First-principles data

monoclinic ordered Ta0.4Nb0.6Ru (P2/m), lead-for-tantalum substitution (PbTa), substitution level 1/6 | r2SCAN | density of states N(E) averaged over approximately E_F ± 0.4 eV: 0.567 states/eV per atom
cubic Zr3Al2O (P4132) | optPBE-vdW | density of states N(E) averaged over approximately E_F ± 0.4 eV: 0.515 states/eV per atom